Calculated properties

OH-terminated SiO2(101) (α-cristobalite, single silanols, 4.9 OH nm⁻²), etch step (*O)3SiF + H2O(g) → (*O)2SiF(OH) + *OH (H2O breaking the Si-O back bond; biaxially strained by +2%), 1.70 nm² cell; r2SCAN+rVV10 (remark: this method missed its lab check on barriers; a higher saddle may lie on the way); activation barrier (from the adsorbed state) 1.62 eV; transition-state energy (relative to the separated reactants) 0.90 eV; reverse barrier 0.70 eV
(0001) surface of β-Si3N4 covered with NH2 (6.0 nm⁻²) and NH (6.0 nm⁻²), reaction N-H* + SiH2(NMe2)2 → N-SiH2(NMe2)* + HNMe2 (first ligand exchange), 1.50 nm² cell; HSE06-D3(BJ)//r2SCAN+rVV10 with a CCSD(T) cluster correction (remark: r2SCAN+rVV10 missed its lab check on barriers; a higher saddle may lie on the way); activation barrier (from the adsorbed state) 1.28 eV; transition-state energy (relative to the separated reactants) 0.70 eV; reverse barrier (from the adsorbed products) 1.41 eV; overall barrier (largest rise from any state to a later one, desorption included) 1.28 eV
F/Si(110) at a coverage of one F on every top-layer Si atom, etch step (*Si)(*SiF)SiF2 + HCl(g) → (*Si)SiClF2 + *SiHF (HCl breaking the Si-Si chain bond; once the site has reacted with 1 F2), 1.25 nm² cell; HSE06-D3(BJ)//r2SCAN+rVV10 (remark: r2SCAN+rVV10 missed its lab check on barriers); activation barrier (from the adsorbed state) 1.75 eV; transition-state energy (relative to the separated reactants) 1.53 eV; reverse barrier 1.87 eV; overall barrier (largest rise from any state to a later one) 1.75 eV
Ge(111), with one F on each top Ge atom, etch step Cl2(g) → Cl (on its neighbour Ge) + Cl (on the site's own Ge), with the surface's Ge-Ge (the named bond) parted (the first reaction of Cl2 near the Ge-Ge back bond of (*Ge)2GeF2; once the site has reacted with 1 F2), 1.25 nm² cell; HSE06-D3(BJ)//r2SCAN+rVV10 (remark: r2SCAN+rVV10 missed its lab check on barriers; an adsorbed atom starts beneath the surface; another bond may react more easily); activation barrier (from the adsorbed state) 0.98 eV; transition-state energy (relative to the separated reactants) 0.76 eV; reverse barrier 2.22 eV; overall barrier (largest rise from any state to a later one) 0.98 eV